First-principles data

PBE+U run on tetragonal MgGd2Ni2 in P4/mbm finished: largest atomic spin magnetic moment = 6.970 μ_B
PBE+U run on monoclinic Ba3Ti4V2O15 in C2 finished: largest atomic spin magnetic moment = 1.020 μ_B
PBEsol run on rutile-type VF2 finished: largest atomic spin magnetic moment = 2.591 μ_B
PBE+U run on orthorhombic RbKVO3 in Cmcm finished: largest atomic spin magnetic moment = 1.070 μ_B
PBEsol run on rhombohedral Ni2HfTiO6 in R3, under biaxial strain of +1.6% in the (0001) plane finished: largest atomic spin magnetic moment = 1.526 μ_B
HSE06 run on KNdTe2 in R-3m finished: largest atomic spin magnetic moment = 2.878 μ_B
PBE+U run on trigonal CsFeS2O8 in P-3m1 finished: largest atomic spin magnetic moment = 4.370 μ_B
WC run on tetragonal Sr3VMoO7 in I4mm (remark: doubtful) finished: largest atomic spin magnetic moment = 0.651 μ_B
LDA run on monoclinic MnV2O6 in C2/m finished: largest atomic spin magnetic moment = 4.029 μ_B
PBE run on tetragonal Sr2RuTiO6 in P4/mmm, under biaxial strain of +1.6% in the (001) plane (remark: doubtful) finished: largest atomic spin magnetic moment = 0.499 μ_B
PBE+U run on trigonal K9TiFe2F18 in P-3m1 finished: largest atomic spin magnetic moment = 4.140 μ_B
HSE06 run on LiMnS2 in C2/m (remark: not the ground state) finished: largest atomic spin magnetic moment = 3.745 μ_B